Simulation summary

5-layer stack of WSe2 in AbA BcB CaC BcB CbC stacking, sites labeled bottom to top, uppercase for anions and lowercase for cations by rev-vdW-DF2 (remark: not checked against measurements) => V_2 − V_1 (mean electrostatic potential at each layer's atoms, layers numbered from the bottom) -42.6 mV, V_3 − V_2 (mean electrostatic potential at each layer's atoms, layers numbered from the bottom) -51.4 mV, V_4 − V_3 (mean electrostatic potential at each layer's atoms, layers numbered from the bottom) 50.4 mV, V_5 − V_4 (mean electrostatic potential at each layer's atoms, layers numbered from the bottom) -9.2 mV
5-layer WS2 with AbA BcB AbA BaB AbA stacking, sites labeled bottom to top, uppercase for anions and lowercase for cations by rev-vdW-DF2 with spin-orbit coupling (remark: not checked against measurements) => V_2 − V_1 (mean electrostatic potential at each layer's atoms, layers numbered from the bottom) -50.7 mV, V_3 − V_2 (mean electrostatic potential at each layer's atoms, layers numbered from the bottom) 59.0 mV, V_4 − V_3 (mean electrostatic potential at each layer's atoms, layers numbered from the bottom) -0.3 mV, V_5 − V_4 (mean electrostatic potential at each layer's atoms, layers numbered from the bottom) -8.1 mV
5-layer stack of BN in Ab Bc Ab Ba Ab stacking, sites labeled bottom to top, uppercase for anions and lowercase for cations by r2SCAN+rVV10 (remark: not checked against measurements) => V_2 − V_1 (mean electrostatic potential at each layer's atoms, layers numbered from the bottom) 139.0 mV, Δn_e transferred upwards from layer 1 to layer 2 -3.29 ×10¹² cm⁻², V_3 − V_2 (mean electrostatic potential at each layer's atoms, layers numbered from the bottom) -115.3 mV, Δn_e transferred upwards from layer 2 to layer 3 3.24 ×10¹² cm⁻², V_4 − V_3 (mean electrostatic potential at each layer's atoms, layers numbered from the bottom) -2.9 mV, Δn_e transferred upwards from layer 3 to layer 4 -0.01 ×10¹² cm⁻²
4-layer stack of GaS in AbbA BccB AbbA BccB stacking, sites labeled bottom to top, uppercase for anions and lowercase for cations by rev-vdW-DF2 with spin-orbit coupling (remark: not checked against measurements) => V_2 − V_1 (mean electrostatic potential at each layer's atoms, layers numbered from the bottom) -9.1 mV, V_3 − V_2 (mean electrostatic potential at each layer's atoms, layers numbered from the bottom) 16.3 mV, V_4 − V_3 (mean electrostatic potential at each layer's atoms, layers numbered from the bottom) -22.8 mV
3-layer MoS2 with mixed 3R/2H stacking (AbA BcB CbC), sites labeled bottom to top, uppercase for anions and lowercase for cations by r2SCAN+rVV10 (remark: not checked against measurements) => V_2 − V_1 (mean electrostatic potential at each layer's atoms, layers numbered from the bottom) -47.4 mV, Δn_e transferred upwards from layer 1 to layer 2 1.69 ×10¹² cm⁻², V_3 − V_2 (mean electrostatic potential at each layer's atoms, layers numbered from the bottom) -8.3 mV, Δn_e transferred upwards from layer 2 to layer 3 0.05 ×10¹² cm⁻²
a 3-layer stack of MoSe2 in AbA BcB CbC stacking, sites lettered from the bottom, anions in capitals by optB86b-vdW (remark: not checked against measurements) => V_2 − V_1 (mean electrostatic potential at each layer's atoms, layers numbered from the bottom) -41.2 mV, V_3 − V_2 (mean electrostatic potential at each layer's atoms, layers numbered from the bottom) -10.5 mV
4-layer stack of H-MoTe2 in AbA BcB CbC BcB stacking, sites labeled bottom to top, uppercase for anions and lowercase for cations by LDA (remark: not checked against measurements) => V_2 − V_1 (mean electrostatic potential at each layer's atoms, layers numbered from the bottom) -51.4 mV, V_3 − V_2 (mean electrostatic potential at each layer's atoms, layers numbered from the bottom) -2.6 mV, V_4 − V_3 (mean electrostatic potential at each layer's atoms, layers numbered from the bottom) -13.3 mV